AlGaSe3 [Cc]; HISS (remark: doubtful); electron effective mass 0.41 electron masses
Au<sub>2</sub>Al<sub>2</sub>Se<sub>3</sub>S [Pm, no. 6]; rVV10; electron effective mass 0.40 electron masses
GaB<sub>2</sub>P<sub>3</sub> [Imm2, no. 44]; PBEsol; electron effective mass 0.32 electron masses
Na<sub>2</sub>HgS<sub>2</sub> [I4/mmm, no. 139]; SCAN; electron effective mass 0.37 electron masses
Ba3Bi2O8 [R-3m]; AK13; electron effective mass 0.55 electron masses
Ba2LuAsO6 [Fm-3m]; PBEsol; electron effective mass 0.37 electron masses
Fr<sub>2</sub>Li<sub>3</sub>I<sub>5</sub> [C2/m, no. 12]; r2SCAN; electron effective mass 0.32 electron masses
BeCd<sub>4</sub>Se<sub>2</sub>Te<sub>3</sub> [Cm, no. 8]; r2SCAN+rVV10; electron effective mass 0.12 electron masses
YInSe<sub>2</sub>S [Cc, no. 9]; r2SCAN; electron effective mass 0.35 electron masses
ordered In<sub>0.4</sub>Ga<sub>0.6</sub>As [Imm2, no. 44]; r2SCAN; electron effective mass 0.03 electron masses
MgZn<sub>3</sub>Ge<sub>4</sub>O<sub>12</sub> [C2, no. 5]; rMS-RPBEl; electron effective mass 0.30 electron masses
Rb<sub>3</sub>AsO<sub>4</sub> [P6<sub>3</sub>, no. 173]; r2SCAN; electron effective mass 0.61 electron masses
K<sub>2</sub>Be<sub>2</sub>PAs [P-6m2, no. 187]; r2SCAN; electron effective mass 0.45 electron masses
InAlBP<sub>3</sub> [P3m1, no. 156]; MS0; electron effective mass 0.26 electron masses
Cs<sub>6</sub>OTe<sub>2</sub> [P-3m1, no. 164]; r2SCAN; electron effective mass 0.38 electron masses
Pb<sub>3</sub>SnS<sub>3</sub>Se [R3m, no. 160]; HLE17 (remark: doubtful); electron effective mass 0.21 electron masses
Al<sub>3</sub>GaGeSb<sub>2</sub>Te [Cm, no. 8]; r2SCAN; electron effective mass 0.16 electron masses
Sr<sub>2</sub>ScIn<sub>3</sub>O<sub>8</sub> [Cm, no. 8]; r2SCAN; electron effective mass 0.36 electron masses
BeZn<sub>3</sub>S<sub>3</sub>Se [R3m, no. 160]; AM05; electron effective mass 0.19 electron masses
TiSi<sub>2</sub>C<sub>3</sub> [P3m1, no. 156]; rev-vdW-DF2+SOC (remark: doubtful); electron effective mass 0.83 electron masses
InMgF<sub>3</sub> [Pm-3m, no. 221]; LDA; electron effective mass 0.37 electron masses
Nb2O2IBr3 [P1]; HSE06+D3(BJ); electron effective mass 0.84 electron masses
PbGe<sub>3</sub>Sn<sub>2</sub>S<sub>2</sub>Se<sub>4</sub> [Amm2, no. 38]; rev-vdW-DF2 (remark: doubtful: the gap is so narrow that the bands may be inverted); electron effective mass 0.16 electron masses
BaSI [Immm]; PBEsol; electron effective mass 0.77 electron masses
Ge<sub>4</sub>S<sub>7</sub>O [Cm, no. 8]; r2SCAN+rVV10; electron effective mass 0.41 electron masses
Sr2Mg2SeS3 [Pmm2]; LDA; electron effective mass 0.46 electron masses
PbCd3S4 [I-42m]; LDA; electron effective mass 0.62 electron masses
CdHgZn<sub>2</sub>Te<sub>4</sub> [Amm2, no. 38]; MVS; electron effective mass 0.15 electron masses
MgHgO2 [C2/c]; AM05; electron effective mass 0.43 electron masses
CsRb2YI6 [R3]; r2SCAN+D3(BJ) (remark: doubtful); electron effective mass 3.29 electron masses
ScIn<sub>2</sub>AlN<sub>4</sub> [R-3m, no. 166]; r2SCAN; electron effective mass 0.56 electron masses
GaAl4BAs6 [Cm]; PBEsol+D3(BJ); electron effective mass 0.13 electron masses